When adsorbed F2 on alpha-quartz SiO2(0001), 9.7 geminal SiOH/nm² (coverage 0.70 per nm², intact) is calculated with r²SCAN+rVV10 (remark: at best metastable, as a reacted form is lower in r2SCAN+rVV10), the d_min(F_ads···O_surf), nonbonded is 2.60 angstrom and the maximum adsorption-induced F–F bond length change is 0.012 angstrom.
We ran r²SCAN+rVV10 on F2 on hydroxylated m-HfO2 (-111) with 2.3 on-top OH, 2.3 bridging OH and 2.3 co-adsorbed H2O molecules per nm² (coverage 0.76 per nm², intact) (remark: at best metastable, as a reacted form is lower in r2SCAN+rVV10) and found that its d_min(F_ads···O_surf), nonbonded is 2.12 angstrom and its maximum adsorption-induced F–F bond length change is 0.121 angstrom.